Calculated properties

* GaRh$_{2}$V (#139), (100) surface, 5.9 Å slab: SOGGA mean density of states in a window of roughly ±0.2 eV centred on E$_{F}$ 1.129 states/eV per atom, spin polarisation of the electronic states near the Fermi level 35.15 %, maximum atom-resolved spin moment 1.649 μ_B
* La$_{5}$Ca (#123), (110) surface, 10.3 Å slab: hybrid DFT (HSE06) E$_{vac}$ − E$_{F}$ 2.7 eV